Computed values

RPBE on r2SCAN geometries predicts that dissolved Ru in Ta (Im-3m) (remark: the same calculation in r2SCAN missed its lab check; this route is in doubt) has an equilibrium activation energy for diffusion by the interstitial mechanism, relative to its most stable site of 4.38 eV.

r2SCAN gives Ag impurity in Ta4N5 (I4/m) (element-rich limits at μ_i = μ_i(pure element) or where a vacancy formation energy reaches zero, other compounds neglected) (remark: not checked against measurements; this route is in doubt) an equilibrium interstitial diffusion activation energy Q in the Ta-rich limit, measured from its lowest-energy site of 5.52 eV and an equilibrium interstitial diffusion activation energy Q in the N-rich limit, measured from its lowest-energy site of 5.30 eV.

RPBE on r2SCAN geometries gives dissolved Au in TaC (Fm-3m) (rich limits set by the pure elements or spontaneous vacancies, ignoring other compounds) (remark: not checked against measurements) an equilibrium interstitial diffusion activation energy Q in the Ta-rich limit, measured from its lowest-energy site of 8.40 eV and an equilibrium interstitial diffusion activation energy Q in the C-rich limit, measured from its lowest-energy site of 8.02 eV.

PBEsol on r2SCAN geometries gives Ru impurity in VN (P-6m2) (element-rich limits at μ_i = μ_i(pure element) or where a vacancy formation energy reaches zero, other compounds neglected) (remark: not checked against measurements; this route is in doubt) an equilibrium interstitial diffusion activation energy Q in the V-rich limit, measured from its lowest-energy site of 9.91 eV and an equilibrium interstitial diffusion activation energy Q in the N-rich limit, measured from its lowest-energy site of 12.67 eV.

optB86b-vdW on r2SCAN geometries predicts that Al impurity in ZrN (Fm-3m) (element-rich limits at μ_i = μ_i(pure element) or where a vacancy formation energy reaches zero, other compounds neglected) (remark: not checked against measurements) has an equilibrium interstitial diffusion activation energy Q in the Zr-rich limit, measured from its lowest-energy site of 8.11 eV and an equilibrium interstitial diffusion activation energy Q in the N-rich limit, measured from its lowest-energy site of 10.93 eV.

r2SCAN predicts that Ag impurity in MoN (Pnma) (element-rich limits at μ_i = μ_i(pure element) or where a vacancy formation energy reaches zero, other compounds neglected) (remark: not checked against measurements; the perfect host can distort, which makes this less sure; this route is in doubt) has an equilibrium interstitial diffusion activation energy Q in the Mo-rich limit, measured from its lowest-energy site of 8.88 eV and an equilibrium interstitial diffusion activation energy Q in the N-rich limit, measured from its lowest-energy site of 9.91 eV.

optB86b-vdW on r2SCAN geometries predicts that Pt impurity in NiSi (Pnma) (element-rich limits at μ_i = μ_i(pure element) or where a vacancy formation energy reaches zero, other compounds neglected) (remark: not checked against measurements) has an equilibrium interstitial diffusion activation energy Q in the Ni-rich limit, measured from its lowest-energy site of 3.38 eV and an equilibrium interstitial diffusion activation energy Q in the Si-rich limit, measured from its lowest-energy site of 4.36 eV.

optB86b-vdW on r2SCAN geometries predicts that dissolved Pt in WSi2 (I4/mmm) (rich limits set by the pure elements or spontaneous vacancies, ignoring other compounds) (remark: not checked against measurements; may not be converged with the cell's size; this route is in doubt) has an equilibrium interstitial diffusion activation energy Q in the W-rich limit, measured from its lowest-energy site of 6.07 eV and an equilibrium interstitial diffusion activation energy Q in the Si-rich limit, measured from its lowest-energy site of 6.44 eV.

RPBE on r2SCAN geometries gives Al impurity in Nb4N3 (I4/mmm) (element-rich limits at μ_i = μ_i(pure element) or where a vacancy formation energy reaches zero, other compounds neglected) (remark: not checked against measurements) an equilibrium interstitial diffusion activation energy Q in the Nb-rich limit, measured from its lowest-energy site of 6.76 eV and an equilibrium interstitial diffusion activation energy Q in the N-rich limit, measured from its lowest-energy site of 8.13 eV.

optB86b-vdW on r2SCAN geometries predicts that W impurity in Nb2N (P-31m) (element-rich limits at μ_i = μ_i(pure element) or where a vacancy formation energy reaches zero, other compounds neglected) (remark: not checked against measurements; a lower, disordered structure isn't counted; this route is in doubt) has an equilibrium interstitial diffusion activation energy Q in the Nb-rich limit, measured from its lowest-energy site of 7.34 eV and an equilibrium interstitial diffusion activation energy Q in the N-rich limit, measured from its lowest-energy site of 8.92 eV.

optB86b-vdW on r2SCAN geometries gives Ni impurity in TaSi2 (P6222) (element-rich limits at μ_i = μ_i(pure element) or where a vacancy formation energy reaches zero, other compounds neglected) (remark: not checked against measurements) an equilibrium interstitial diffusion activation energy Q in the Ta-rich limit, measured from its lowest-energy site of 3.61 eV and an equilibrium interstitial diffusion activation energy Q in the Si-rich limit, measured from its lowest-energy site of 2.93 eV.

r2SCAN predicts that dissolved W in MoSi2 (I4/mmm) (rich limits set by the pure elements or spontaneous vacancies, ignoring other compounds) (remark: not checked against measurements; may not be converged with the cell's size; this route is in doubt) has an equilibrium interstitial diffusion activation energy Q in the Mo-rich limit, measured from its lowest-energy site of 8.99 eV and an equilibrium interstitial diffusion activation energy Q in the Si-rich limit, measured from its lowest-energy site of 10.40 eV.

r2SCAN gives dissolved W in NbN (P-6m2) (rich limits set by the pure elements or spontaneous vacancies, ignoring other compounds) (remark: not checked against measurements; this route is in doubt) an equilibrium interstitial diffusion activation energy Q in the Nb-rich limit, measured from its lowest-energy site of 13.28 eV and an equilibrium interstitial diffusion activation energy Q in the N-rich limit, measured from its lowest-energy site of 15.94 eV.

optB86b-vdW on r2SCAN geometries gives Mn impurity in WN (Pm-3m) (element-rich limits at μ_i = μ_i(pure element) or where a vacancy formation energy reaches zero, other compounds neglected) (remark: not checked against measurements; this route is in doubt) an equilibrium interstitial diffusion activation energy Q in the W-rich limit, measured from its lowest-energy site of 5.45 eV and an equilibrium interstitial diffusion activation energy Q in the N-rich limit, measured from its lowest-energy site of 5.59 eV.

PBEsol on r2SCAN geometries predicts that Ni impurity in ZrB2 (P6/mmm) (element-rich limits at μ_i = μ_i(pure element) or where a vacancy formation energy reaches zero, other compounds neglected) (remark: not checked against measurements; may not be converged with the cell's size; this route is in doubt) has an equilibrium interstitial diffusion activation energy Q in the Zr-rich limit, measured from its lowest-energy site of 6.91 eV and an equilibrium interstitial diffusion activation energy Q in the B-rich limit, measured from its lowest-energy site of 5.88 eV.

optB86b-vdW on r2SCAN geometries gives dissolved Ta in TiN (Fm-3m) (rich limits set by the pure elements or spontaneous vacancies, ignoring other compounds) (remark: not checked against measurements; this route is in doubt) an equilibrium interstitial diffusion activation energy Q in the Ti-rich limit, measured from its lowest-energy site of 11.84 eV and an equilibrium interstitial diffusion activation energy Q in the N-rich limit, measured from its lowest-energy site of 14.35 eV.

PBEsol on r2SCAN geometries gives Mn impurity in TiSi2 (Fddd) (element-rich limits at μ_i = μ_i(pure element) or where a vacancy formation energy reaches zero, other compounds neglected) (remark: not checked against measurements) an equilibrium interstitial diffusion activation energy Q in the Ti-rich limit, measured from its lowest-energy site of 2.09 eV and an equilibrium interstitial diffusion activation energy Q in the Si-rich limit, measured from its lowest-energy site of 3.91 eV.

PBEsol on r2SCAN geometries predicts that Sn impurity in Ta2N (P-31m) (element-rich limits at μ_i = μ_i(pure element) or where a vacancy formation energy reaches zero, other compounds neglected) (remark: not checked against measurements) has an equilibrium interstitial diffusion activation energy Q in the Ta-rich limit, measured from its lowest-energy site of 6.81 eV and an equilibrium interstitial diffusion activation energy Q in the N-rich limit, measured from its lowest-energy site of 8.40 eV.

r2SCAN predicts that dissolved Cu in TiB2 (P6/mmm) (rich limits set by the pure elements or spontaneous vacancies, ignoring other compounds) (remark: not checked against measurements; may not be converged with the cell's size; this route is in doubt) has an equilibrium interstitial diffusion activation energy Q in the Ti-rich limit, measured from its lowest-energy site of 7.19 eV and an equilibrium interstitial diffusion activation energy Q in the B-rich limit, measured from its lowest-energy site of 7.26 eV.

RPBE on r2SCAN geometries predicts that Ni impurity in Ta2C (P-3m1) (element-rich limits at μ_i = μ_i(pure element) or where a vacancy formation energy reaches zero, other compounds neglected) (remark: not checked against measurements) has an equilibrium interstitial diffusion activation energy Q in the Ta-rich limit, measured from its lowest-energy site of 3.50 eV and an equilibrium interstitial diffusion activation energy Q in the C-rich limit, measured from its lowest-energy site of 4.49 eV.

PBEsol on r2SCAN geometries predicts that Cu impurity in MoC (P-6m2) (element-rich limits at μ_i = μ_i(pure element) or where a vacancy formation energy reaches zero, other compounds neglected) (remark: not checked against measurements) has an equilibrium interstitial diffusion activation energy Q in the Mo-rich limit, measured from its lowest-energy site of 4.24 eV and an equilibrium interstitial diffusion activation energy Q in the C-rich limit, measured from its lowest-energy site of 4.69 eV.

r2SCAN predicts that Co impurity in Ti2N (P42/mnm) (element-rich limits at μ_i = μ_i(pure element) or where a vacancy formation energy reaches zero, other compounds neglected) (remark: not checked against measurements) has an equilibrium interstitial diffusion activation energy Q in the Ti-rich limit, measured from its lowest-energy site of 1.52 eV and an equilibrium interstitial diffusion activation energy Q in the N-rich limit, measured from its lowest-energy site of 3.03 eV.

optB86b-vdW on r2SCAN geometries gives Ru impurity in V2N (P-31m) (element-rich limits at μ_i = μ_i(pure element) or where a vacancy formation energy reaches zero, other compounds neglected) (remark: not checked against measurements) an equilibrium interstitial diffusion activation energy Q in the V-rich limit, measured from its lowest-energy site of 4.57 eV and an equilibrium interstitial diffusion activation energy Q in the N-rich limit, measured from its lowest-energy site of 6.22 eV.

r2SCAN predicts that dissolved Au in HfN (Fm-3m) (rich limits set by the pure elements or spontaneous vacancies, ignoring other compounds) (remark: not checked against measurements) has an equilibrium interstitial diffusion activation energy Q in the Hf-rich limit, measured from its lowest-energy site of 8.56 eV and an equilibrium interstitial diffusion activation energy Q in the N-rich limit, measured from its lowest-energy site of 8.71 eV.